Simulation summary

Task: estimate the HSE result for IrCa₆O [P3̄1m, no. 162].
Answer: theoretical electronic band gap 0.0 eV

Q: What does PBEsol+SOC give for NpAg₄O₅ [I4/m, no. 87]?
A: The theoretical electronic band gap is 0.0 eV.